DFT results

## Ge₈S₃Se₄Te (space group R3m, No. 160)
DFT (PBEsol) results
remark: doubtful: it relaxed to a cell whose proportions differ from the given one's by over 8%
calculated VBM–CBM gap: 0.2 eV

## BeO2 (space group Pa-3), +2% biaxial strain in the (001) plane
HSE06 hybrid DFT results
calculated VBM–CBM gap: 6.4 eV